r²SCAN predicts that Ba15CdPt8O24 (Pm) has a theoretical density of 8.17 g/cm^3, a signed distance to the hull of all other phases (positive above) of 32 meV atom⁻¹ and a cohesive energy Ec of 5.12 eV/atom.
r²SCAN predicts that WNi₈Sb (#166) has a theoretical density of 10.91 g/cm^3, a signed distance to the hull of all other phases (positive above) of 103 meV atom⁻¹, a cohesive energy Ec of 4.75 eV/atom and a total DOS at the Fermi energy of 0.64 per eV per atom.